DFT results

Task: estimate the r2SCAN with HSE06 band edges result for Al on Mg's site in Mg3BN3 (space group P63/mmc) (site 2b at 0 0 0.25).
Answer: (+1/0) CTL below the CBM 0.07 eV

Q: What does r2SCAN+rVV10 with HSE06 band edges give for hydrogen at an interstitial site (H_i) in Nb2OF8 (space group P2/c) (at the defect's most favorable μ limit)?
A: The E_form (E_F at midgap) is -0.33 eV.

Task: estimate the r²SCAN result for a (11-1) slab of silver phosphide (Ag3P11) (space group Cm) (top layer a half layer of Ag, then AgP and, on the other side, top layer a half layer of Ag, then P).
Answer: surface energy averaged over both terminations 0.49 J/m² and mean tensile surface stress τ (in-plane average) 0.3 N/m

Q: What does r²SCAN give for the (101) surface of SmZn2Al2 (space group I4/mmm) (ending in Zn over Al)?
A: The surface energy is 1.50 J/m².